Simulation summary

The (301) surface of Ni4Cu4Al [I4/mmm, tetragonal] was studied in r²SCAN, where its adsorption energy of whole H2O in r2SCAN equals -0.48 eV.

The (10-11) surface of Chevrel-phase Mo3S4 was studied in r²SCAN, where its adsorption energy of whole H2O in r2SCAN equals -0.97 eV.

Within r²SCAN, the (001) surface of vanadium(IV) sulfide [I-4m2, tetragonal] is found to have an adsorption energy of whole H2O in r2SCAN of -0.48 eV.

The (010) surface of Ti2ZnN [Cmcm, orthorhombic] was studied in r²SCAN, where its adsorption energy of whole H2O in r2SCAN equals -0.42 eV.

The (001) surface of Ta7Nb2Au4C6 [P2/m] was studied in r²SCAN, where its adsorption energy of whole H2O in r2SCAN equals -0.25 eV.

Within r²SCAN, the (116) surface of Zn3In3As4Te2 [P-4m2, tetragonal] is found to have an adsorption energy of whole H2O in r2SCAN of -0.76 eV.

The (001) surface of Ni2Cu49Ge6 [C2/m, monoclinic] was studied in r²SCAN, where its adsorption energy of whole H2O in r2SCAN equals -0.47 eV.

Within r²SCAN, the (001) surface of Nb3Au [P4/nmm, tetragonal] is found to have an adsorption energy of whole H2O in r2SCAN of -0.31 eV.

The (010) surface of TiGeSi [Cmcm, orthorhombic] was studied in r²SCAN, where its adsorption energy of whole H2O in r2SCAN equals -0.29 eV.

The (001) surface of Sc5Se5S3 [P21, monoclinic] was studied in r²SCAN, where its adsorption energy of whole H2O in r2SCAN equals -1.25 eV.

The (111) surface of Ga4GeAs3 [P-43m, cubic] was studied in r²SCAN, where its adsorption energy of whole H2O in r2SCAN equals -0.56 eV.

The (10-10) surface of Nb3C2As [P63/mmc] was studied in r²SCAN, where its adsorption energy of whole H2O in r2SCAN equals -0.91 eV.

The (001) surface of Ni3Al2Ge [P4/mmm, tetragonal] was studied in r²SCAN, where its adsorption energy of whole H2O in r2SCAN equals -0.14 eV.

The (110) surface of W3Mo [Fm-3m, cubic] was studied in r²SCAN, where its adsorption energy of whole H2O in r2SCAN equals -0.70 eV.

Within r²SCAN, the (001) surface of Co5Ni3Pt7 [I4mm, tetragonal] is found to have an adsorption energy of whole H2O in r2SCAN of -0.60 eV.

Within r²SCAN, the (001) surface of W3Re [Cmmm] is found to have an adsorption energy of whole H2O in r2SCAN of -0.62 eV.

The (010) surface of Pd13Tl3 [Amm2, orthorhombic] was studied in r²SCAN, where its adsorption energy of whole H2O in r2SCAN equals -0.48 eV.

Within r²SCAN, the (001) surface of Ta2WPd [P4/nmm, tetragonal] is found to have an adsorption energy of whole H2O in r2SCAN of -0.46 eV.

The (210) surface of dicobalt phosphide [Pnma, orthorhombic] was studied in r²SCAN, where its adsorption energy of whole H2O in r2SCAN equals -0.50 eV.

Within r²SCAN, the (11-21) surface of Fe2P-type CoNiP is found to have an adsorption energy of whole H2O in r2SCAN of -0.80 eV.

The (0001) surface of Ta3Au2C2 [R-3m, rhombohedral] was studied in r²SCAN, where its adsorption energy of whole H2O in r2SCAN equals -0.30 eV.

Within r²SCAN, the (112) surface of CrIr3 [I4/mmm, tetragonal] is found to have an adsorption energy of whole H2O in r2SCAN of -0.82 eV.

Within r²SCAN, the (001) surface of Ta5Nb2Ge4C4 [P2/m] is found to have an adsorption energy of whole H2O in r2SCAN of -0.15 eV.

The (001) surface of NiFeTi3Mo17S39 [P1, triclinic] was studied in r²SCAN, where its adsorption energy of whole H2O in r2SCAN equals -1.11 eV.